Calculated properties

Formula	Functional	Surface energy [J/m²]
tetragonal In2S3(001) slab	r²SCAN	0.2